Computed values

MPB, on r²SCAN with the gap of G₀W₀@r²SCAN predicts that Ti2GaMg2Lu3O12 in I41/acd (gap: G0W0) has a min. wavelength for anomalous dispersion (negative β2) in a waveguide of 539 nm. MPB, on r²SCAN with the gap of HSE06 gives 9R-BaSiO3 a min. wavelength for anomalous dispersion (negative β2) in a waveguide of 503 nm. MPB, on r²SCAN with the gap of HSE06 predicts that WS2 in P63/mmc (remark: the shortest wavelength that was tried) has a min. wavelength for anomalous dispersion (negative β2) in a waveguide of 1066 nm. MPB, on r²SCAN with the gap of HSE06 gives Sc11Nb3O24 in P1 a min. wavelength for anomalous dispersion (negative β2) in a waveguide of 591 nm. MPB, on r²SCAN with the gap of HSE06 predicts that ZrSiO4 in I41/amd has a min. wavelength for anomalous dispersion (negative β2) in a waveguide of 536 nm. MPB, on r²SCAN with the gap of HSE06 gives zinc-blende BeTe a min. wavelength for anomalous dispersion (negative β2) in a waveguide of 591 nm. MPB, on r²SCAN+rVV10 with the gap of HSE06 gives NaSiB6 in Cmcm a min. wavelength for anomalous dispersion (negative β2) in a waveguide of 569 nm. MPB, on r²SCAN with the gap of HSE06 gives ilmenite-type ZnSnO3 in R-3 a min. wavelength for anomalous dispersion (negative β2) in a waveguide of 643 nm.